formula, symmetry, functional, result
La₂MgCBi, P4/mmm, r²SCAN+rVV10, K_0 70 GPa
(CNS₃Br)(AsF₆), P1̄, r²SCAN+rVV10, EFG V_zz (N) -6.57 ×10²¹ V/m²; N quadrupolar asymmetry parameter η_Q 0.69; modulus of the nitrogen nuclear quadrupole coupling e²Qq/h 3.25 MHz; position of the highest-frequency peak in the nitrogen NQR spectrum 3.00 MHz; EFG V_zz (Br) 87.3 ×10²¹ V/m²; Br quadrupolar asymmetry parameter η_Q 0.14
Ca₃Cu₂Ge₂, Pbcm, DFT (r2SCAN), minimum Cu–Ge interatomic distance 2.52 Å; minimum Ca–Ge interatomic distance 2.94 Å; minimum Ca–Cu interatomic distance 2.95 Å
Mg₂Pt₄Cu₂B, I4/mmm, DFT (r2SCAN), mean Mg Bader volume 5.3 Å^3; mean Pt Bader volume 21.1 Å^3; mean Cu Bader volume 12.3 Å^3; mean B Bader volume 5.7 Å^3